Ca3PtNi6B2 (No. 166)
functional: GGA-PBE
atomic volume: 13.8 Å³ per atom

In3PAs2 (No. 20)
functional: r²SCAN
atomic volume: 27.5 Å³ per atom

GaCu2InO4 (No. 10)
functional: GGA-PBE
conduction-band effective mass: 0.46 m_e

GeCdS2 (No. 123)
functional: rVV10
D(E) averaged from about 0.2 eV below to about 0.2 eV above EF: 0.070 states/eV per atom
Voigt–Reuss–Hill shear modulus: 36.53 GPa
E_Hill: 92.85 GPa
c11: 115.2 GPa
c12: 54.77 GPa
c13: 32.95 GPa

WMo3S4Se4 (No. 6)
functional: GFN1-xTB (tight binding)
remark: doubtful: it relaxed to a cell whose proportions differ from the given one's by over 8%
conduction-band effective mass: 1.03 m_e

ScCu2InO4 (No. 10), -0.5% equibiaxial strain in (001)
functional: GGA-PBE
total energy per atom referenced to zero strain: 0.506 meV per atom
avg. in-plane stress (+ = tension): -0.929 GPa

Ag3Cu3Sn2 (No. 25)
functional: PET-OMat-S (machine-learned potential)
E_form: 0.05 eV/atom

SnGeSi6 (No. 160), at 3 GPa
functional: PET-MAD-S 1.6 (machine-learned potential)
remark: without LO-TO splitting
ω_max(Γ): 499 cm-1